DFT results

formula & case & theory & remark & energy to move that N into the electrode [eV] \\
\hline
a shorted capacitor of wurtzite Al0.67Sc0.33N (0001) between Ru(0001) electrodes & 8 cation planes thick, ordered alloy with zigzag chains of the rarer cation, hcp Ru strained to fit the film, abrupt single-domain model, polarized from bottom to top, with one N moved from the film's outermost layer into the electrode at the bottom interface, one per 83 Å², neutral cell & PBEsol on r2SCAN+rVV10 geometries & not checked against measurements & 2.77 \\